When Zr2Cr3Mn (space group No. 12) is calculated with DFT (r2SCAN), the Vzz at the Zr nucleus is 1.55 ×10²¹ V/m², the electric field gradient asymmetry η at the zirconium nucleus is 0.10, the absolute value of the nuclear quadrupole coupling constant of zirconium is 6.61 MHz, the highest nuclear quadrupole resonance frequency of zirconium is 1.98 MHz, the Vzz at the Mn nucleus is -2.97 ×10²¹ V/m² and the electric field gradient asymmetry η at the manganese nucleus is 0.60.
We ran DFT (r2SCAN) on La3Au2Al7 (space group R-3m) and found that its ε′(633 nm) is -3.0 and its ε″(633 nm) is 31.
When KCdZnF6 (space group No. 149) is calculated with DFT (r2SCAN), the Vzz at the K nucleus is -0.63 ×10²¹ V/m², the electric field gradient asymmetry η at the potassium nucleus is 0.00, the absolute value of the nuclear quadrupole coupling constant of potassium is 0.926 MHz, the highest nuclear quadrupole resonance frequency of potassium is 0.463 MHz, the Vzz at the Cd nucleus is 5.87 ×10²¹ V/m² and the electric field gradient asymmetry η at the cadmium nucleus is 0.00.
When CdIn2Br4 (space group No. 55) is calculated with r2SCAN+rVV10, the cadmium 4d occupation number per atom is 10, the mean energy of the filled cadmium 4d states measured from the valence band edge is -8.17 eV, the indium 5s occupation number per atom is 1.9, the mean energy of the filled indium 5s states measured from the valence band edge is -2.57 eV, the indium 5p occupation number per atom is 0.9 and the bromine 4p occupation number per atom is 5.5.